{"formula": "Mo3Cr3Si2", "sg": "R32", "xc": "DFT-r2SCAN", "mean interband ε2 from 800 to 2500 nm": 43}